DFT results

compound & functional & remark & activation barrier from the adsorbed reactant [eV] \\
\hline
MoO(CH$_{3}$)* dissociation into MoO* and CH$_{3}$* on Mo(110) & r2SCAN+rVV10//rev-vdW-DF2 & the same calculation in rev-vdW-DF2 missed its lab check & 0.39 \\
Al(CH$_{3}$)$_{2}$* dissociation into Al(CH$_{3}$)* and CH$_{3}$* on Ru(10-15) & r2SCAN+rVV10//rev-vdW-DF2 & the same calculation in rev-vdW-DF2 missed its lab check & 0.04 \\